Computed values

r2SCAN run on Si vacancy near the SiO₂/4H-SiC(0001) and (000-1) interfaces, 5.8 Å into the 4H-SiC from interface 1, the Si face, (0001), of 4H-SiC against SiO2, at a site bonded to 4 C (remark: one site in one model; the defect moves or rebonds away from this site; the same calculation in HSE06 missed its lab check) finished: effective correlation energy U (charge +1) = 0.62 eV, effective correlation energy U (charge 0) = 0.18 eV, effective correlation energy U (charge -1) = 0.24 eV
TASK run on near-interface V_O, SiO₂ on the polar faces of GaN, 5.9 Å into the amorphous SiO2 from interface 2, the N face, (000-1), of GaN against SiO2, at a site bonded to 2 Si (remark: one site in one model; includes a wider rearrangement of the stack; not converged with the cell's size; the same calculation in HSE06 missed its lab check) finished: effective correlation energy U (charge +1) = -0.24 eV
HSE06 run on interstitial O in amorphous In-Ga oxide (In:Ga = 3:1), at a site where it rests at charge 0 as a peroxide ion, with O bonded to In at 2.20 Å, In at 2.24 Å, and O bonded to Ga at 1.89 Å, In at 2.14 Å (remark: a learned potential made the glass; not checked against measurements, and a related check on crystals missed; a single hole may be bound too weakly; one site in one model) finished: effective correlation energy U = -0.51 eV
r2SCAN run on interstitial O near the a-Al₂O₃/a-InGa₃Zn₂O₈ interface, 6.4 Å into the amorphous InGa3Zn2O8 from interface 2, bonded to 1 O at charge +2, bonded to 1 Ga + 2 In + 1 Zn at charge -2 (remark: one site in one model; the defect moves or rebonds away from this site; the same calculation in HSE06 missed its lab check) finished: effective correlation energy U (charge +1) = 0.08 eV, effective correlation energy U (charge 0) = 0.66 eV, effective correlation energy U (charge -1) = -0.61 eV
HISS run on N_O in amorphous In-Ga-Zn-O (In:Ga:Zn = 1:4:1), at an O site originally bonded to Ga at 1.83 Å, Ga at 1.87 Å, In at 2.25 Å (remark: a learned potential made the glass; not checked against measurements, and a related check on crystals missed; a single hole may be bound too weakly; one site in one model) finished: effective correlation energy U = 1.13 eV
r2SCAN run on peroxo species hosting self-trapped holes (charge state +2) in amorphous In-Ga-Zn-O (cation composition 1:1:2), on atoms within a few Å of an O site at the top of the valence band, originally bonded to Ga at 1.84 Å, Zn at 1.91 Å, Zn at 1.97 Å (remark: a learned potential made the glass; not checked against measurements, and a related check on crystals missed; a single hole may be bound too weakly; one site in one model; the holes would rather be in the valence band) finished: effective correlation energy U = 0.32 eV
HISS run on H_i near the HfO₂/SiO₂/Si₀.₇₅Ge₀.₂₅(001) interface (Si₀.₇₅Ge₀.₂₅ strained to Si), 6.6 Å into the Si0.75Ge0.25 from interface 4, the lower (001) face of Si0.75Ge0.25 against SiO2, bonded to 2 Si at charge +1, bonded to 1 Si at charge -1 (remark: one site in one model; the same calculation in HSE06 missed its lab check) finished: effective correlation energy U (charge 0) = -0.34 eV
HSE06 run on peroxo species hosting self-trapped holes (charge state +2) in amorphous In-Ga-Zn-O (cation composition 1:3:6), on atoms within a few Å of an O site at the top of the valence band, originally bonded to Zn at 1.96 Å, Zn at 1.96 Å, Zn at 2.02 Å, Zn at 2.04 Å (remark: a learned potential made the glass; not checked against measurements, and a related check on crystals missed; a single hole may be bound too weakly; one site in one model; a lower form of another sort isn't counted) finished: effective correlation energy U = -0.96 eV
HSE06 (relaxed in HSE06) run on interstitial O in amorphous In-Ga-Zn oxide (In:Ga:Zn = 1:2:1), at a site where it rests at charge 0 as a peroxide ion, with O bonded to Ga at 1.91 Å, Ga at 2.11 Å, and O bonded to Ga at 1.95 Å, Zn at 2.03 Å (remark: a learned potential made the glass; not checked against measurements, and a related check on crystals missed; one site in one model; includes a lasting rearrangement of the glass) finished: effective correlation energy U = -1.07 eV
TASK run on oxygen vacancy near the Al₂O₃/Ge(001) interface, 3.4 Å into the amorphous Al2O3 from interface 2, the lower (001) face of Ge against Al2O3, at a site bonded to 3 Al (remark: one site in one model; a nearby site is lower; a lower state of another sort isn't counted; includes a wider rearrangement of the stack; not converged with the cell's size; a lower structure may be missing; the same calculation in HSE06 missed its lab check) finished: effective correlation energy U (charge +1) = -0.15 eV
HSE06 (relaxed in HSE06) run on O interstitial in amorphous In-Zn-O (In:Zn = 5:1), mean over sites (remark: a learned potential made the glass; not checked against measurements, and a related check on crystals missed) finished: effective correlation energy U = -0.84 eV
HSE06 run on single oxygen vacancy near the interface between (100)-oriented orthorhombic Hf₀.₅Zr₀.₅O₂ and the amorphous SiO₂ beneath it, 1.8 Å into the orthorhombic Hf0.5Zr0.5O2 from interface 1, at a site bonded to 2 Hf + 1 Zr (remark: one site in one model; this method missed its lab check) finished: effective correlation energy U (charge 0) = 1.27 eV, effective correlation energy U (charge -1) = -0.23 eV
HSE06 (relaxed in HSE06) run on N occupying the oxygen site in a-InGaZnO₄ cooled from the melt at 270 K/ps, at an O site originally bonded to Ga at 1.84 Å, Zn at 2.05 Å, In at 2.14 Å, Zn at 2.18 Å (remark: a learned potential made the glass; not checked against measurements, and a related check on crystals missed; one site in one model) finished: effective correlation energy U = 0.21 eV
HISS run on N_O in amorphous In-Ga-Zn-O (In:Ga:Zn = 10:1:1), mean over sites (remark: a learned potential made the glass; not checked against measurements, and a related check on crystals missed; a single hole may be bound too weakly) finished: effective correlation energy U = 0.30 eV
r2SCAN run on interstitial O₂ in amorphous In-Zn-O (In:Zn = 1:2), at a site beside a void where it rests at charge 0 as a triplet O2 molecule, with O bonded to Zn at 2.17 Å, Zn at 2.43 Å, and O bonded to no metal (remark: a learned potential made the glass; not checked against measurements, and a related check on crystals missed; one site in one model; in a larger cell the conduction band may take its electrons) finished: effective correlation energy U = 0.75 eV
TASK run on interstitial H near the a-HfO₂/a-In₃GaZn₂O₈ interface, 0.1 Å into the amorphous HfO2 from interface 2, bonded to 1 O at charge +1, bonded to 1 Hf + 1 In at charge -1 (remark: one site in one model; its depth differs with its charge; the same calculation in HSE06 missed its lab check) finished: effective correlation energy U (charge 0) = -4.39 eV
HISS run on interstitial O near the a-HfO₂/a-SiO₂ interface, 1.8 Å into the amorphous HfO2 from interface 2, bonded to 4 Hf at charge +2, bonded to 2 Hf + 1 Si at charge -2 (remark: one site in one model; includes a wider rearrangement of the stack; the defect moves or rebonds away from this site; not converged with the cell's size; its depth differs with its charge; the same calculation in HSE06 missed its lab check) finished: effective correlation energy U (charge -1) = -1.44 eV
HSE06 run on O vacancy in the near-interface region of a SiO₂/Si₃N₄ heterostructure, 0.2 Å into the amorphous Si3N4 from interface 1, at a site bonded to 2 Si (remark: one site in one model; the defect moves or rebonds away from this site; not converged with the cell's size; this method missed its lab check) finished: effective correlation energy U (charge +1) = -1.23 eV
HISS run on oxygen vacancy (V_O) close to the interface between amorphous Al₂O₃ and amorphous InGaZn₄O₇, 2.2 Å into the amorphous InGaZn4O7 from interface 1, at a site bonded to 4 Zn (remark: one site in one model; a lower structure may be missing; the same calculation in HSE06 missed its lab check) finished: effective correlation energy U (charge +1) = -0.60 eV
DD-PBE0 run on O interstitial in amorphous In-Zn-O (In:Zn = 1:1), at a site where it rests at charge 0 as a peroxide ion, with O bonded to Zn at 2.04 Å, In at 2.19 Å, In at 2.21 Å, and O bonded to Zn at 2.16 Å, In at 2.23 Å (remark: a learned potential made the glass; not checked against measurements, and a related check on crystals missed; a single hole may be bound too weakly; one site in one model) finished: effective correlation energy U = -0.16 eV
HSE06 run on N on O's site in amorphous Ga-Zn oxide (Ga:Zn = 5:1), at an O site originally bonded to Ga at 1.83 Å, Ga at 1.84 Å, Ga at 1.92 Å (remark: a learned potential made the glass; not checked against measurements, and a related check on crystals missed; a single hole may be bound too weakly; one site in one model) finished: effective correlation energy U = -0.03 eV
r2SCAN run on N_O in amorphous In-Ga-Zn-O (In:Ga:Zn = 2:1:2), at an O site originally bonded to Ga at 1.82 Å, In at 2.17 Å, In at 2.27 Å, In at 2.31 Å (remark: a learned potential made the glass; not checked against measurements, and a related check on crystals missed; a single hole may be bound too weakly; one site in one model) finished: effective correlation energy U = -0.01 eV
HSE06 run on O₂_i molecule in a-In-Ga-Zn-O at an In:Ga:Zn atomic ratio of 2:1:1, at a site beside a void where it rests at charge 0 as a triplet O2 molecule, with O bonded to no metal, and O bonded to Zn at 2.49 Å (remark: a learned potential made the glass; not checked against measurements, and a related check on crystals missed; one site in one model; includes a lasting rearrangement of the glass) finished: effective correlation energy U = 0.07 eV
DD-PBE0 run on peroxo species hosting self-trapped holes (charge state +2) in amorphous In-Ga-Zn-O (cation composition 2:3:1), on atoms within a few Å of an O site at the top of the valence band, originally bonded to Zn at 1.90 Å, Zn at 1.92 Å, In at 2.07 Å (remark: a learned potential made the glass; not checked against measurements, and a related check on crystals missed; a single hole may be bound too weakly; one site in one model) finished: effective correlation energy U = -0.64 eV